Calculated properties

formula & system & method & remark & stable charge state across the GaN band gap [e] \\
\hline
V_O carrying 2 extra F atoms near the HfO2/GaN(0001) heterointerface & 0.8 Å deep in a-HfO2 on Ga-face GaN (0001), interface 1 & HSE06 hybrid DFT & one site in one model; shallow levels aren't counted; includes a wider rearrangement of the stack & 0.00 \\
an N dangling bond (backed by three Ga) with added OH near the interface of Al2O3 on GaN(0001) & 1.3 Å into the GaN from interface 2, the N face, (000-1), of GaN against Al2O3 & HSE06 hybrid DFT & one site in one model; shallow levels aren't counted; a lower structure may be missing; its depth differs with its charge & 0.00 \\
near-interface H_i at the GaN(1-100)/SiO2 interface & amorphous SiO2 layer, 3.3 Å away from interface 1, bonded to 1 oxygen when the charge is +1 and to 1 silicon when it is -1 & r2SCAN meta-GGA & one site in one model; shallow levels aren't counted; its depth differs with its charge & 1 \\
N dangling bond (backed by two Si) with added H near the interface of Si3N4 on the polar faces of GaN & 2.7 Å deep in a-Si3N4 on Ga-face GaN (0001), interface 1 & HSE06 hybrid DFT & one site in one model; shallow levels aren't counted; a lower structure may be missing; a form with H as a separate proton is probably lower & 0.00 \\